First-principles data

formula, symmetry, theory, reflectance (λ = 450 nm) [%], reflectance (λ = 550 nm) [%], reflectance (λ = 633 nm) [%], reflectance (λ = 650 nm) [%]
monoclinic Al2Ag4Ca3, C2/m, DFT-r2SCAN, 71, 71, 67, 67
La2SnBi, Cmcm, r2SCAN+rVV10, 41, 42, 42, 43
tetragonal AlMn, P4/nmm, DFT-r2SCAN, 48, 52, 58, 59
orthorhombic Pt8Y2Sb, Amm2, DFT-r2SCAN, 52, 58, 61, 61